Calculated properties

3C-carborundum, sulfur dopant on a carbon site (S<sub>C</sub>), +1 charge state with 1 unpaired e⁻ by DFT-PBEsol → distance from S to Si (the 4 nearest Si) 2.20 Å, stretching force constant between S and Si (the 4 nearest Si) 7.5 eV/Å²